N12 run on MgHg2Se3 (Cm) finished: volume per atom = 28.2 Å³/atom